{"formula": "Al2Cu5Si (100) surface", "sg": "I4/mmm, tetragonal", "case": "slab thickness = 3.8 Å", "xc": "DFT-PBEsol", "computed bandgap energy [eV]": 0.00}
{"formula": "CuMgCa (100) surface", "sg": "P4/nmm, tetragonal", "case": "slab thickness = 4.2 Å", "xc": "SG4", "computed bandgap energy [eV]": 0.00}